We ran PBEsol on Ta2Se3 [P21/m] and found that its density of states within about 0.4 eV of the Fermi level is 0.379 states/eV per atom.